Computed values

C12H24Cl4CuN6O8S2 (No. 2) by r²SCAN+rVV10 => quadrupole coupling size (S) 2.31 MHz, highest NQR line (S) 1.18 MHz
ordered ZrSb0.25As0.25P0.5 (No. 187) by r2SCAN => quadrupole coupling size (As) 11.4 MHz, highest NQR line (As) 5.69 MHz, field gradient Vzz (P) 0.62 ×10²¹ V/m², field gradient's asymmetry (P) 0.00